DFT results

- ferric arsenate(100) surface (Pmn2_1, orthorhombic), thickness t = 5.8 Å: r2SCAN (remark: not the ground state) average nearest-neighbour interatomic distance 1.737 Å, geometric slab thickness excluding atomic radii 5.389 Å, shortest interatomic contact 1.674 Å
- AuCu2Sn4 (R-3m), (0001) surface, 8.9 Å film: r2SCAN average nearest-neighbour interatomic distance 2.680 Å, geometric slab thickness excluding atomic radii 7.267 Å, shortest interatomic contact 2.630 Å
- CsRbAuCl (R3m), (11-20) surface, 12.0 Å film: HSE06 average nearest-neighbour interatomic distance 3.360 Å, geometric slab thickness excluding atomic radii 10.14 Å, shortest interatomic contact 3.235 Å
- mitrofanovite Pt3Te4(11-20) surface, thickness t = 4.0 Å: r2SCAN average nearest-neighbour interatomic distance 2.528 Å, geometric slab thickness excluding atomic radii 2.175 Å, shortest interatomic contact 2.498 Å
- intermetallic BaPd2Au(11-20) surface (R-3m, rhombohedral), thickness t = 11.6 Å: r2SCAN average nearest-neighbour interatomic distance 2.766 Å, geometric slab thickness excluding atomic radii 9.493 Å, shortest interatomic contact 2.688 Å
- intermetallic NbPdZn2, (110) thin film, thickness t ≈ 8 Å (ordered-cell indices), W substitution at the outermost Nb sites: PBEsol average nearest-neighbour interatomic distance 2.606 Å, thickness t measured between outermost atomic centres 6.234 Å, nearest-neighbor distance between a substituted site and the rest of the film 2.630 Å
- intermetallic Rh2Co3(11-20) surface (R-3m, rhombohedral), thickness t = 10.3 Å: r2SCAN average nearest-neighbour interatomic distance 2.447 Å, geometric slab thickness excluding atomic radii 9.126 Å, shortest interatomic contact 2.323 Å
- titanium iridium silicide (Ti2IrSi2) (P4/mbm, tetragonal), (100)-oriented surface, thickness t = 6.1 Å: r2SCAN average nearest-neighbour interatomic distance 2.474 Å, geometric slab thickness excluding atomic radii 5.078 Å, shortest interatomic contact 2.346 Å
- Ta4RhCo (P4/mcc), (101) surface, 3.9 Å film: r2SCAN average nearest-neighbour interatomic distance 2.411 Å, geometric slab thickness excluding atomic radii 2.544 Å, shortest interatomic contact 2.254 Å
- hafnium aluminum arsenide (Hf6AlAs2) (P-62m, hexagonal), (10-10)-oriented surface, thickness t = 12.5 Å: r2SCAN average nearest-neighbour interatomic distance 2.744 Å, geometric slab thickness excluding atomic radii 10.87 Å, shortest interatomic contact 2.669 Å
- L-FMg2N(110) surface, thickness t = 4.4 Å: HSE06 average nearest-neighbour interatomic distance 1.985 Å, geometric slab thickness excluding atomic radii 2.864 Å, shortest interatomic contact 1.931 Å
- Mg5Bi (P-62m), (10-10) surface, 14.4 Å film: r2SCAN average nearest-neighbour interatomic distance 3.105 Å, geometric slab thickness excluding atomic radii 12.80 Å, shortest interatomic contact 3.023 Å
- intermetallic Y3NiIn5(10-10) surface (P-62m, hexagonal), thickness t = 12.8 Å: r2SCAN average nearest-neighbour interatomic distance 2.853 Å, geometric slab thickness excluding atomic radii 11.29 Å, shortest interatomic contact 2.745 Å
- Hf2S4Se2Ti (C2/m, monoclinic), two-dimensional (2D) nanosheet, layer count 2: HSE06+D3 average nearest-neighbour interatomic distance 2.501 Å, thickness t measured between outermost atomic centres 9.274 Å, average layer spacing d_avg 6.158 Å
- Hf3S4Te2 (C2/m, monoclinic), two-dimensional (2D) nanosheet, thickness 1 layer: r2SCAN+D3(BJ) average nearest-neighbour interatomic distance 2.599 Å, thickness t measured between outermost atomic centres 3.803 Å, unit cell dimension a 3.714 Å, unit-cell parameter b 19.43 Å
- tin selenide (SnSe3) (P2_1/m, monoclinic), (100)-oriented surface, thickness t = 5.6 Å: PBEsol average nearest-neighbour interatomic distance 2.459 Å, geometric slab thickness excluding atomic radii 2.997 Å, shortest interatomic contact 2.204 Å
- intermetallic BaMgPdAl(11-20) surface (R3m, rhombohedral), thickness t = 4.5 Å: r2SCAN average nearest-neighbour interatomic distance 2.715 Å, geometric slab thickness excluding atomic radii 2.442 Å, shortest interatomic contact 2.405 Å
- indium aluminum arsenide (In2AlAs3) (P-3m1, trigonal), (10-10)-oriented surface, thickness t = 13.6 Å: PBEsol average nearest-neighbour interatomic distance 2.637 Å, geometric slab thickness excluding atomic radii 13.82 Å, shortest interatomic contact 2.443 Å
- vanadium gallium carbide (V2GaC) (R-3m, rhombohedral), (11-20)-oriented surface, thickness t = 8.7 Å: r2SCAN average nearest-neighbour interatomic distance 2.142 Å, geometric slab thickness excluding atomic radii 7.519 Å, shortest interatomic contact 1.919 Å
- intermetallic WRh3(10-11) surface (P6_3/mmc, hexagonal), thickness t = 9.6 Å: r2SCAN average nearest-neighbour interatomic distance 2.569 Å, geometric slab thickness excluding atomic radii 8.862 Å, shortest interatomic contact 2.442 Å
- AuAg4In (Cmmm), (100) surface, 6.1 Å film: r2SCAN average nearest-neighbour interatomic distance 2.869 Å, geometric slab thickness excluding atomic radii 4.214 Å, shortest interatomic contact 2.823 Å
- VCr2Pt8 (Immm), (001) surface, 17.3 Å film: r2SCAN average nearest-neighbour interatomic distance 2.632 Å, geometric slab thickness excluding atomic radii 15.33 Å, shortest interatomic contact 2.565 Å
- iron zirconium silicide (Fe2Zr3Si4) (C2/m, monoclinic), (010)-oriented surface, thickness t = 3.9 Å: r2SCAN average nearest-neighbour interatomic distance 2.299 Å, geometric slab thickness excluding atomic radii 2.483 Å, shortest interatomic contact 2.177 Å
- Bi3Te2Se2 (C2/m), (110) surface, 8.3 Å film: r2SCAN average nearest-neighbour interatomic distance 2.829 Å, geometric slab thickness excluding atomic radii 6.819 Å, shortest interatomic contact 2.686 Å
- intermetallic Ta4PtNi(101) surface (P4/mcc, tetragonal), thickness t = 3.9 Å: r2SCAN average nearest-neighbour interatomic distance 2.545 Å, geometric slab thickness excluding atomic radii 2.288 Å, shortest interatomic contact 2.446 Å
- intermetallic CaAgGa4(110) surface (C2/m, monoclinic), thickness t = 15.3 Å: r2SCAN average nearest-neighbour interatomic distance 2.647 Å, geometric slab thickness excluding atomic radii 13.75 Å, shortest interatomic contact 2.500 Å
- Mg2CdZn2Se5 (R3m), (11-20) surface, 4.1 Å film: HSE06 average nearest-neighbour interatomic distance 2.452 Å, geometric slab thickness excluding atomic radii 2.686 Å, shortest interatomic contact 2.376 Å
- intermetallic V11Co(001) surface (Immm, orthorhombic), thickness t = 12.3 Å: r2SCAN average nearest-neighbour interatomic distance 2.463 Å, geometric slab thickness excluding atomic radii 10.20 Å, shortest interatomic contact 2.409 Å
- cesium strontium zinc sulfide (Cs2SrZn2S4) (C2/m, monoclinic), (010)-oriented surface, thickness t = 4.1 Å: HSE06 average nearest-neighbour interatomic distance 2.527 Å, geometric slab thickness excluding atomic radii 2.626 Å, shortest interatomic contact 2.166 Å
- hafnium phosphide (Hf3P) (Cmcm, orthorhombic), (010)-oriented surface, thickness t = 10.2 Å: r2SCAN average nearest-neighbour interatomic distance 2.678 Å, geometric slab thickness excluding atomic radii 8.801 Å, shortest interatomic contact 2.645 Å
- As3GaIn4P2(100) surface (C2, monoclinic), thickness t = 9.3 Å: r2SCAN average nearest-neighbour interatomic distance 2.532 Å, geometric slab thickness excluding atomic radii 8.715 Å, shortest interatomic contact 2.403 Å
- Sc3GeTe2 (Fddd), (001) surface, 18.0 Å film: r2SCAN average nearest-neighbour interatomic distance 2.768 Å, geometric slab thickness excluding atomic radii 16.52 Å, shortest interatomic contact 2.688 Å